First-principles data

slab model of the orthorhombic Pca21 ZrO2 (101) surface (free-standing, 8 cation layers), polar axis c, with 5 H2O taken up on each face per 37 Å² cell
functional: r2SCAN+rVV10
remark: not checked against measurements; the bare film is only metastable; it may have no barrier to the lower form; some molecules are loosely bound and turn easily; sensitive to the arrangement of H; only metastable
ionisation potential shift relative to the clean slab (measured from the bulk valence band maximum, averaged over the two faces): -0.19 eV

a free-standing (011) film of 8 cation layers cut from polar orthorhombic (Pca21) HfO2, polar axis c, at -1.5% biaxial strain, with 1 × (OH⁻ added on the positive face and H⁺ added on the negative face) per 36 Å² cell
functional: HSE06 on r2SCAN+rVV10 geometries
remark: not checked against measurements; the bare film is only metastable; sensitive to the arrangement of H
ionisation potential shift relative to the clean slab (measured from the bulk valence band maximum, averaged over the two faces): 0.12 eV

slab model of the orthorhombic Pca21 Hf0.5Zr0.5O2 (010) surface (free-standing, 6 cation layers), polar axis c, Hf and Zr in alternate planes, with 4 H2O taken up on each face per 27 Å² cell
functional: one-shot HSE06 on r2SCAN+rVV10 orbitals and geometries
remark: not checked against measurements; the bare film is only metastable; some molecules are loosely bound and turn easily; sensitive to the arrangement of H
ionisation potential shift relative to the clean slab (measured from the bulk valence band maximum, averaged over the two faces): 0.09 eV